Computed values

compound, system, method, remark, total reaction energy per atom removed [eV]
(110)-oriented MgF₂ surface, "reaction Mg* + 2 F* + THF(g) → Mg vacancy + MgF2(THF)(g) at a top Mg atom (originally bonded to 5 F), surface unit cell of 1.58 nm²", rev-vdW-DF2//r2SCAN+rVV10, not checked against measurements, 4.23
SnF4(001), "reaction Sn* + 4 F* + 3 Ga(NMe2)3(g) → Sn vacancy + SnF(NMe2)3(g) + 3 GaF(NMe2)2(g) at a top Sn atom (originally bonded to 6 F), 1.65 nm² cell", rev-vdW-DF2//r2SCAN+rVV10, r2SCAN+rVV10 missed its lab check on which materials etch, 2.57
m-ZrO₂(1̄11) fluorinated to 18.0 F per nm², "reaction Zr* + 4 F* + 2 HNMe2(g) → Zr vacancy + ZrF2(NMe2)2(g) + 2 HF(g) at a top Zr atom (originally bonded to 6 F; already out on the surface, 6.4 Å from its lattice site), after surface restructuring, in a cell of 1.33 nm²", RPBE//r2SCAN+rVV10, "r2SCAN+rVV10 missed its lab check on which materials etch; the surface has many rebuilt forms, and lower ones may exist; the surface is metastable, as it has a lower form", 3.38